DFT results

Task: estimate the DFT-PBEsol result for the band of the Si-O stretch of OH bonded to Si (mixed with the motion of the slab's own bonds; the higher in wavenumber of 2 such; one mode per cell) at the reacting site before the step O-H* + SiCl4 → O-SiCl3* + HCl on amorphous SiO$_2$ surface carrying 4.1 × 10¹⁴ OH/cm² (simulation cell of 1.5 nm²) (remark: one small patch, and a learned potential made the glass).
Answer: mean length of the bonds involved in the stretch 1.629 Å

Task: estimate the r²SCAN on r²SCAN+rVV10 geometries result for a Si atom (in C3H9Si; bonded to 3 C, and to O of the surface) of reacted SiMe3Cl (split into C3H9Si (on O) and Cl (with no bond to the surface)) on Ge(100)-2×1 surface saturated with H–Ge–Ge–OH dimers, all oriented the same way within a row (areal coverage of 0.78 per square nanometer) (remark: other products may be lower).
Answer: ground-state partial charge on Si from Bader analysis 2.89 e, final-state partial charge on Si from Bader analysis, including the charge of the core hole 2.13 e and ΔN$_{Bader}$ of the adsorbate (core-hole state minus ground state, overestimates charge transfer) 0.22

Q: What does rev-vdW-DF2 give for Mo(cyclo[CCHCHCHCH])(CO)$_2$(NO) on Mo(111) (remark: this method missed its lab check)?
A: The formation energy with Mo(s), CH$_4$(g), H$_2$O(g), NH$_3$(g) and H$_2$(g) as reference species is 7.16 eV.

Q: What does ωB97X-D3(BJ) give for the addition MoOF$_4$(g) + SiH$_4$(g) → Mo(SiH$_3$)(OH)F$_4$(g) (remark: a species has a lower, rearranged form)?
A: The interatomic distance of the former H–Si bond in the product is 3.52 Å, the Mayer bond order between the formerly bonded H and Si atoms in the product is 0.00, the r(Mo–Si) for the bond formed in the product is 2.54 Å, the Mayer bond order (MBO) of the newly formed Mo–Si bond in the product is 0.87, the r(H–O) for the bond formed in the product is 0.97 Å and the Mayer bond order (MBO) of the newly formed H–O bond in the product is 0.91.